Zn at the Σ7 (321)[-111] symmetric tilt grain boundary in bcc Mo, one solute atom per 0.93 nm² by r2SCAN (remark: this method missed its lab check) => segregation energy from a substitutional site in bulk Mo (negative if bound) (most stable site) -0.70 eV